Simulation summary

α-cristobalite SiO2(101) with 4.9 single silanols per nm², band of the Si-O stretch of OH bonded to Si (the lower in wavenumber of 2 such; one mode per cell) at the reacting site after the step O-Ru(EtCp)* + N2H4 → O-Ru(NHNH2)* + EtCpH (earlier: Ru(EtCp)(dmpd) binds at O-H and loses dmpd as Hdmpd; dmpd = 2,4-dimethylpentadienyl), 1.6 nm² cell
functional: DFT-PBEsol
remark: such values missed their lab check in r2SCAN+rVV10; the product may have lower forms
harmonic frequency: 903 cm^-1

one-third dissociated H₂S monolayer on zinc-blende ZnS(110) (one molecule per surface Zn, fragments SH and H), band of the scissor of SH2 bonded to Zn (the lower in wavenumber of 2 such; one mode per cell) at the reacting site after the step S-H* + SiMe3(NMe2) → S-SiMe3* + HNMe2, slab model with a cell area of 1.2 nm²
functional: DFT-PBEsol
remark: the product may have lower forms
harmonic frequency: 995 cm^-1

(2×1)-reconstructed Si(100) surface with each dimer atom capped by a single H, band of the C-C stretch of CH bonded to two C (mixed with the bend of CH bonded to two C; the 2nd highest in wavenumber of 4 such; one mode per cell) at the reacting site after the step Si-H* + SiPh(OMe)3 → Si-SiPh(OMe)2* + MeOH, slab model with a cell area of 1.2 nm²
functional: DFT-PBEsol
remark: the product may have lower forms
harmonic frequency: 1353 cm^-1

aminated m-HfO₂(001) carrying 3.8 μ2-NH₂ and 3.8 μ2-OH per nm², band of the N-H stretch of weakly hydrogen-bonded NH bonded to two Hf and Si (one mode per cell) at the reacting site after the step N-H* + SiMe3(NMe2) → N-SiMe3* + HNMe2, slab model with a cell area of 1.1 nm²
functional: r2SCAN+rVV10
remark: such values missed their lab check in r2SCAN+rVV10; the product may have lower forms
harmonic frequency: 3393 cm^-1
harmonic frequency of the deuterated isotopologue (D replacing H): 2475 cm^-1

clean Ru(0001), band of the symmetric C-H stretch of CH3 bonded to N (one mode per cell) at the reacting site after the step NMe2* → NMe* + CH3* (earlier: NMe2 is adsorbed alone), slab model with a cell area of 1.0 nm²
functional: r2SCAN+rVV10
remark: such values missed their lab check in r2SCAN+rVV10; the product may have lower forms
harmonic frequency: 2980 cm^-1
anharmonic vibrational frequency in the Morse approximation: 2847 cm^-1
harmonic frequency of the deuterated isotopologue (D replacing H): 2133 cm^-1

amorphous InGaZnO₄ with a surface OH density of 6.9 nm⁻², band of the O-H stretch of hydrogen-bonded OH bonded to Ga and In (one mode per cell) at the reacting site after the step O-H* + O-MoO2Cl* → (O)2MoO2* + HCl (earlier: MoO2Cl2 binds at O-H and loses Cl as HCl), slab model with a cell area of 1.2 nm²
functional: r2SCAN+rVV10
remark: such values missed their lab check in r2SCAN+rVV10; one small patch, and a learned potential made the glass; the product may have lower forms
harmonic frequency: 3470 cm^-1
harmonic frequency of the deuterated isotopologue (D replacing H): 2527 cm^-1

GaN, B–B defect pair (B_Ga–B_Ga), charge +1, C1 symmetry, local vibrational mode: the highest of 13 found about its light atoms
functional: DFT (r2SCAN)
remark: further local modes may be missing
harmonic vibrational frequency: 941 cm^-1
ω_harm (¹¹B → ¹⁰B at both defect B atoms): 973 cm^-1

bixbyite Y₂O₃, H–Ge defect pair (Hᵢ–Ge_Y), charge +2, C1 symmetry, local vibrational mode: the 3rd highest of 3 found about its light atoms, a bend or wag of H across its bond to O
functional: PBEsol at r2SCAN's lattice
harmonic vibrational frequency: 916 cm^-1

AlAs, O–O defect pair (O_As–O_As), charge +2, C2v symmetry, local vibrational mode: the 5th highest of 10 found about its light atoms
functional: DFT (r2SCAN)
remark: further local modes may be missing; may lie within the host's longitudinal optical band
harmonic vibrational frequency: 418 cm^-1
ω_harm (¹⁸O substituted for ¹⁶O at both defect O atoms): 416 cm^-1

cubic Sc2O3 [Ia-3], vacancy of O next to interstitial H, charge -1, C1 symmetry, local vibrational mode: the highest of 3
functional: RPBE at r2SCAN's lattice
ω_harm (80-site cell, 1 k-point): 1552 cm^-1

bare α-Al₂O₃(0001) slab, band of the rock of CH3 bonded to Si (mixed with the antisymmetric Si-C stretch of CH3 bonded to Si; the 2nd highest in wavenumber of 4 such; one mode per cell) at the reacting site after the step SiMe3Cl → SiMe3* + Cl*, slab model with a cell area of 1.4 nm²
functional: DFT-PBEsol
remark: such values missed their lab check in r2SCAN+rVV10; other bonds also changed, which the equation doesn't show; the product may have lower forms
harmonic frequency: 770 cm^-1

zircon (ZrSiO₄), P–F defect pair (P_Si–F_O), charge 0, Cs symmetry, local vibrational mode: the only one, mostly of atoms other than the defect's P and F, in a phonon gap
functional: HSE06 at r2SCAN's lattice
remark: its lab check passed, but had no case like this
harmonic vibrational frequency: 830 cm^-1

cubic C [Fd-3m, #227], C–Si defect pair (Cᵢ–Si_C), charge +1, C1 but nearly Cs symmetry, local vibrational mode: the 2nd highest of 3
functional: HSE06 at r2SCAN's lattice
harmonic vibrational frequency: 1648 cm^-1

bare Mo(110), band of the umbrella of CH3 bonded to three Mo (mixed with the antisymmetric deformation of CH3 bonded to three Mo; one mode per cell) at the reacting site after the step GaMe3 → GaMe2* + Me*, 1.1 nm² cell
functional: rev-vdW-DF2
remark: such values missed their lab check in r2SCAN+rVV10; the product may have lower forms
harmonic frequency: 1208 cm^-1

(0001)-oriented β-Si₃N₄ with 6.0 NH₂ and 6.0 NH surface species per nm², band of the scissor of CH2 bonded to C and N (mixed with the antisymmetric deformation of CH3 bonded to N; antisymmetric deformation of CH3 bonded to C; one mode per cell) at the reacting site after the step N-Hf(NH2)(NEtMe)2* + NH3 → N-Hf(NH2)2(NEtMe)* + HNEtMe (earlier: Hf(NEtMe)4 binds at N-H and loses NEtMe as HNEtMe, then NH3 replaces the grafted group's NEtMe with NH2, releasing HNEtMe), slab model with a cell area of 1.5 nm²
functional: rev-vdW-DF2
remark: such values missed their lab check in r2SCAN+rVV10; the product may have lower forms
harmonic frequency: 1438 cm^-1

Ge, Bi–B defect pair (Bi_Ge–B_Ge), at the measured lattice, charge 0, C3v symmetry, local vibrational mode: the 2nd highest of 2
functional: DFT-PBEsol
ω_harm (64-site cell, 1 k-point): 473 cm^-1

zinc-blende Si₀.₅Ge₀.₅ [F-43m, #216], O–B defect pair (Oᵢ–B_Ge), an ordered alloy, charge -1, Cs symmetry, local vibrational mode: the highest of 11, shared by the defect's B and O
functional: RPBE at r2SCAN's lattice
ω_harm (64-site cell, 1 k-point): 1157 cm^-1